Formula & Symmetry & Case & Functional & Remark & Calculated bandgap energy [eV] \\
\hline
triclinic barium strontium yttrium oxide (BaSrY2O5) & P-1, triclinic & (001) plane strained biaxially by -0.75% & DFT-PBEsol & - & 3.00 \\
rhombohedral SrBiFeTiO6 & R3, rhombohedral & - & MS2 & not the ground state & 0.00 \\
triclinic C8H28F6N2O4V2 & P-1, triclinic & - & DD-r²SCANH & - & 8.39 \\
rhombohedral intermetallic AgCu8In3 & R3m, rhombohedral & - & DFT-r2SCAN & - & 0.00 \\
tetragonal intermetallic Mg3LiCu2 & P4/mmm, tetragonal & - & MN12-SX & - & 0.00 \\
monoclinic chromium vanadium phosphide (CrV3P4) & Pm, monoclinic & - & vdW-DF-cx & - & 0.00 \\
monoclinic niobium cobalt platinum silicide (Nb4CoPt3Si4) & Pm, monoclinic & in the unit cell of Nb4CoPt3Ge4 & DFT-r2SCAN & - & 0.00 \\
orthorhombic lithium magnesium bromide (Li2MgBr4) & Cmmm, orthorhombic & - & DFT-r2SCAN & - & 5.44 \\
tetragonal strontium ruthenium sulfide (Sr3Ru2S7) & I4/mmm, tetragonal & - & EV93 & - & 0.00 \\
monoclinic CH4N2Te & P21/c, monoclinic & - & r²SCAN-L & - & 3.06 \\
tetragonal Al5N3As2 & I4/mmm, tetragonal & - & DFT-HSE06 & - & 0.00 \\
rhombohedral vanadium chromium nitride (V3CrN4) & R-3m, rhombohedral & - & DFT-PBEsol & - & 0.00 \\